Computed values

Au3Pd in C2/m ((100) biaxial strain, ε_∥ = +2.4%, ε_⊥ = 0) was studied in SevenNet-l3i5 (machine-learned potential), where its energy difference ΔE with respect to the unstrained lattice equals 16.89 meV per atom and its ⟨σ_∥⟩ (tension positive) equals 5.989 GPa. Within SevenNet-l3i5 (machine-learned potential), a free-standing 2D crystal of W3MoSe8 (under an in-plane biaxial strain of +1%) is found to have an energy difference ΔE with respect to the unstrained lattice of 2.685 meV per atom and an average in-plane stress (tensile positive) of 1.322 N/m. VTi3Si8 in C222 (under biaxial strain of -2% in the (001) plane) was studied in CHGNet 0.3.0 (machine-learned potential), where its energy difference ΔE with respect to the unstrained lattice equals 8.393 meV per atom and its ⟨σ_∥⟩ (tension positive) equals -5.112 GPa. Within DFT (LDA), Ge2SiN4 in P21/m (-1.5% biaxial strain in the (001) plane) is found to have an energy difference ΔE with respect to the unstrained lattice of 6.599 meV per atom and a ⟨σ_∥⟩ (tension positive) of -6.356 GPa. Within DFT-PBE, Ni6MoSi6 in P6/mmm (+2.4% biaxial strain in the (0001) plane, other dimensions held) is found to have an energy difference ΔE with respect to the unstrained lattice of 17.05 meV per atom and a ⟨σ_∥⟩ (tension positive) of 9.019 GPa. NaMnBi in P4/nmm (-0.75% biaxial strain in the (110) plane) was studied in PET-OMat-S (machine-learned potential), where its energy difference ΔE with respect to the unstrained lattice equals 0.260 meV per atom and its ⟨σ_∥⟩ (tension positive) equals -0.229 GPa. Co7Pd3 in P3m1 (+1% uniaxial strain along [1-100]) was studied in MEAM (force field), where its energy difference ΔE with respect to the unstrained lattice equals 0.845 meV per atom and its applied uniaxial stress (σ > 0 for tension) equals 2.180 GPa. Within PET-OMat-S (machine-learned potential), Mg2Zn3O5 in R3m (-2.4% biaxial strain in the (0001) plane) is found to have an energy difference ΔE with respect to the unstrained lattice of 10.91 meV per atom and a ⟨σ_∥⟩ (tension positive) of -6.028 GPa.